compound & symmetry & theory & volumetric heat capacity at 298 K in the harmonic approximation (r2SCAN) [MJ/(m³·K)] \\
\hline
F$_7$Li$_9$P$_2$Zn$_2$ & Pm, no. 6 & DFT (r2SCAN) & 3.25 \\